Simulation summary

| Crystal | Space group | Functional | Result |
|---|---|---|---|
| orthorhombic Sc3CoCu2 | #65 | r2SCAN | average net Bader charge per Sc atom 1.47 e; average net Bader charge per Co atom -1.54 e; average net Bader charge per Cu atom -1.43 e |
| Rb7O2Br3 | I4/mmm | r2SCAN+rVV10 | average net Bader charge per Rb atom 0.80 e; average net Bader charge per O atom -1.51 e; average net Bader charge per Br atom -0.85 e |
| tetragonal Co4Ge5 | #116 | r2SCAN | average net Bader charge per Co atom -0.18 e; average net Bader charge per Ge atom 0.15 e |
| monoclinic Fr3RhO3 | #11 | r2SCAN+rVV10 | average net Bader charge per Fr atom 0.82 e; average net Bader charge per Rh atom 0.86 e; average net Bader charge per O atom -1.11 e |
| cubic FeAl12 | #204 | r2SCAN | average net Bader charge per Fe atom -2.62 e; average net Bader charge per Al atom 0.22 e |
| tetragonal Cu3GeSe4 | #121 | r2SCAN | average net Bader charge per Cu atom 0.46 e; average net Bader charge per Ge atom 0.94 e; average net Bader charge per Se atom -0.58 e |
| orthorhombic Ba2ZnS3 | #62 | r2SCAN+rVV10 | average net Bader charge per Ba atom 1.47 e; average net Bader charge per Zn atom 0.87 e; average net Bader charge per S atom -1.27 e |
| epsilon-Fe2O3 | - | r2SCAN+U | average net Bader charge per Fe atom 1.90 e; average net Bader charge per O atom -1.26 e |
| Ba4IrSn | C2/c | r2SCAN | average net Bader charge per Ba atom 0.95 e; average net Bader charge per Ir atom -1.73 e; average net Bader charge per Sn atom -2.07 e |
| tetragonal La2Pt3Al4Si | #115 | r2SCAN | average net Bader charge per La atom 1.59 e; average net Bader charge per Pt atom -2.94 e; average net Bader charge per Al atom 1.76 e; average net Bader charge per Si atom -1.37 e |
| tetragonal LiMgPS4 | #82 | r2SCAN | average net Bader charge per Li atom 0.89 e; average net Bader charge per Mg atom 1.68 e; average net Bader charge per P atom 1.61 e; average net Bader charge per S atom -1.05 e |
| tetragonal KLiAgPS4 | #82 | r2SCAN | average net Bader charge per K atom 0.83 e; average net Bader charge per Li atom 0.90 e; average net Bader charge per Ag atom 0.44 e; average net Bader charge per P atom 1.56 e; average net Bader charge per S atom -0.93 e |
| Sc3In7 | C2/m | r2SCAN | average net Bader charge per Sc atom 1.36 e; average net Bader charge per In atom -0.58 e |
| monoclinic Ba3RuO6 | #14 | r2SCAN | average net Bader charge per Ba atom 1.57 e; average net Bader charge per Ru atom 2.27 e; average net Bader charge per O atom -1.16 e |
| tetragonal Hf4InGe7 | #119 | r2SCAN | average net Bader charge per Hf atom 1.47 e; average net Bader charge per In atom -0.05 e; average net Bader charge per Ge atom -0.83 e |
| C6H8N2O4S | P21/m | r2SCAN+rVV10 | average net Bader charge per C atom 0.77 e; average net Bader charge per H atom 0.35 e; average net Bader charge per O atom -1.26 e; average net Bader charge per N atom -1.36 e; average net Bader charge per S atom 0.35 e |
| tetragonal Sc5CoCu4 | #123 | r2SCAN | average net Bader charge per Sc atom 1.48 e; average net Bader charge per Co atom -1.55 e; average net Bader charge per Cu atom -1.46 e |
| hexagonal CeNiGa | #189 | r2SCAN | average net Bader charge per Ce atom 1.23 e; average net Bader charge per Ni atom -0.88 e; average net Bader charge per Ga atom -0.35 e |
| monoclinic Ba3LaO4 | #12 | r2SCAN | average net Bader charge per Ba atom 1.32 e; average net Bader charge per La atom 1.94 e; average net Bader charge per O atom -1.47 e |
| NaCuO2 | C2/m | r2SCAN | average net Bader charge per Na atom 0.88 e; average net Bader charge per Cu atom 1.26 e; average net Bader charge per O atom -1.07 e |
| monoclinic CuMnCl5 | #15 | r2SCAN+U+rVV10 | average net Bader charge per Cu atom 1.00 e; average net Bader charge per Mn atom 1.60 e; average net Bader charge per Cl atom -0.52 e |
| monoclinic C5H4N2O4Zn | #14 | r2SCAN+rVV10 | average net Bader charge per Zn atom 1.40 e; average net Bader charge per C atom 1.08 e; average net Bader charge per O atom -1.26 e; average net Bader charge per N atom -1.35 e; average net Bader charge per H atom 0.23 e |
| orthorhombic Ba3H5Cl | #63 | r2SCAN | average net Bader charge per Ba atom 1.47 e; average net Bader charge per H atom -0.71 e; average net Bader charge per Cl atom -0.84 e |
| triclinic C15H8ClNO2 | #2 | r2SCAN+rVV10 | average net Bader charge per C atom 0.22 e; average net Bader charge per H atom 0.08 e; average net Bader charge per O atom -1.19 e; average net Bader charge per N atom -1.34 e; average net Bader charge per Cl atom -0.26 e |
| monoclinic ordered YAgTe0.5Se1.5 | #8 | r2SCAN+rVV10 | average net Bader charge per Ag atom 0.22 e; average net Bader charge per Y atom 1.95 e; average net Bader charge per Te atom -0.94 e; average net Bader charge per Se atom -1.13 e |
| Zr6Sn2P | P-62m | r2SCAN | average net Bader charge per Zr atom 0.97 e; average net Bader charge per Sn atom -1.80 e; average net Bader charge per P atom -2.21 e |
| orthorhombic Zr3Rh2PdZnIn2 | #38 | r2SCAN | average net Bader charge per Zr atom 1.59 e; average net Bader charge per Rh atom -1.64 e; average net Bader charge per Pd atom -1.12 e; average net Bader charge per Zn atom -0.18 e; average net Bader charge per In atom -0.10 e |
| monoclinic Zr5N2 | #15 | r2SCAN | average net Bader charge per Zr atom 0.79 e; average net Bader charge per N atom -1.98 e |
| tetragonal Zr2Cd | #139 | r2SCAN | average net Bader charge per Zr atom 0.45 e; average net Bader charge per Cd atom -0.83 e |
| K2PbI4 | Cmmm | r2SCAN+rVV10 | average net Bader charge per K atom 0.83 e; average net Bader charge per Pb atom 1.02 e; average net Bader charge per I atom -0.67 e |
| orthorhombic Y6Ir2Sn | #71 | r2SCAN | average net Bader charge per Y atom 1.24 e; average net Bader charge per Ir atom -2.62 e; average net Bader charge per Sn atom -2.21 e |
| monoclinic RbY(SO4)2 | #13 | r2SCAN | average net Bader charge per Rb atom 0.92 e; average net Bader charge per Y atom 2.36 e; average net Bader charge per S atom 4.08 e; average net Bader charge per O atom -1.43 e |